First-principles data

formula, symmetry, case, functional, remark, result
MgYPd₂, No. 225, -, PBEsol, -, energy of formation -0.8 eV per atom
RbK5P2, P3m1, -, PET-OMat-S (machine-learned potential), -, volume 37 Å³ per atom
BaZrAs₂, No. 194, -, PET-OMat-S (machine-learned potential), -, elastic constant C44 48.95 GPa; Poisson's ratio (Hill average) 0.266; longitudinal speed of sound in a polycrystal 4.329 km/s; transverse speed of sound in a polycrystal 2.443 km/s; elastic Debye temperature 269.1 K
V₃GaO₈, No. 8, -2.4% [010] uniaxial strain, r2SCANh, doubtful: the cell isn't fully relaxed, net moment 0.2 μB per atom